DFT results

Formula & Space group & Functional & Result \\
\hline
Ni6 Ti1 W1 & P-6m2, No. 187 & DFT (r2SCAN) & Ti-3d N(E$_F$) per eV per Ti atom 0.43; W-5d N(E$_F$) per eV per W atom 0.66; Ni-3d N(E$_F$) per eV per Ni atom 0.27 \\
Mg1 Pt1 Zn2 & Pmmn, No. 59 & DFT (r2SCAN) & Pt-5d N(E$_F$) per eV per Pt atom 0.19; Zn-3d N(E$_F$) per eV per Zn atom 0.006 \\